First-principles data

r2SCAN+rVV10 with HSE06 band edges predicts that the P63mc BeO(11-20)/Cmc21 Si2N2O(010) heterojunction has a valence band lineup (BeO measured from Si2N2O) of -1.87 eV and a conduction band lineup (BeO measured from Si2N2O) of 1.07 eV. r2SCAN+rVV10 with HSE06 band edges predicts that P-3m1 CaMg2Sb2(0001) on Cmce BaB2Se6(001) has a valence band lineup (CaMg2Sb2 measured from BaB2Se6) of 1.65 eV and a conduction band lineup (CaMg2Sb2 measured from BaB2Se6) of 0.237 eV. r2SCAN+rVV10 with HSE06 band edges gives the R-3m NaHoS2(10-14)/Pmn21 AgCu2PS4(010) heterojunction (remark: 4f levels left out) a valence band lineup (NaHoS2 measured from AgCu2PS4) of -0.158 eV and a conduction band lineup (NaHoS2 measured from AgCu2PS4) of 0.458 eV. r2SCAN+rVV10 with HSE06 band edges gives the P63/m Si3N4(10-10)/P-3m1 SrMg2Sb2(10-11) heterojunction a valence band lineup (Si3N4 measured from SrMg2Sb2) of -2.28 eV and a conduction band lineup (Si3N4 measured from SrMg2Sb2) of 2.21 eV. r2SCAN+rVV10 with HSE06 band edges gives the Pmn21 Cu3AsS4(010)/P42/nmc HfO2(101) heterojunction a valence band lineup (Cu3AsS4 measured from HfO2) of 3.03 eV and a conduction band lineup (Cu3AsS4 measured from HfO2) of -2.31 eV. r2SCAN+rVV10 with HSE06 band edges gives the R-3 Ba2BiSbO6(10-14)/P63/mmc WSe2(0001) heterojunction, coincidence cell 2 a valence band lineup (Ba2BiSbO6 measured from WSe2) of -0.608 eV and a conduction band lineup (Ba2BiSbO6 measured from WSe2) of 0.678 eV. r2SCAN+rVV10 with HSE06 band edges predicts that the I41/a SrZnF4(101)/I-42d CuGaSe2(101) heterojunction has a valence band lineup (SrZnF4 measured from CuGaSe2) of -4.14 eV and a conduction band lineup (SrZnF4 measured from CuGaSe2) of 2.15 eV. r2SCAN+rVV10 with HSE06 band edges predicts that the Fm-3m K2SiF6(110)/P42/mnm SnO2(100) heterojunction, coincidence cell 2 has a valence band lineup (K2SiF6 measured from SnO2) of -2.34 eV and a conduction band lineup (K2SiF6 measured from SnO2) of 5.01 eV. r2SCAN+rVV10 with HSE06 band edges gives the Pnma LaFeO3(100)/F-43m BeTe(110) heterojunction a valence band lineup (LaFeO3 measured from BeTe) of -2.76 eV and a conduction band lineup (LaFeO3 measured from BeTe) of -1.48 eV. r2SCAN+rVV10 with HSE06 band edges predicts that the I41/amd Mg2NF(001)/F-43m GaAs(100) heterojunction, coincidence cell 2 has a valence band lineup (Mg2NF measured from GaAs) of -1.92 eV and a conduction band lineup (Mg2NF measured from GaAs) of 0.442 eV. r2SCAN+rVV10 with HSE06 band edges predicts that Pm-3m CsBr(110) on I-42d SiO2(100) has a valence band lineup (CsBr measured from SiO2) of 2.61 eV and a conduction band lineup (CsBr measured from SiO2) of 0.351 eV. r2SCAN+rVV10 with HSE06 band edges predicts that the I-42d CuAlS2(101)/R-3m BaTiF6(11-20) heterojunction has a valence band lineup (CuAlS2 measured from BaTiF6) of 5.36 eV and a conduction band lineup (CuAlS2 measured from BaTiF6) of 1.86 eV.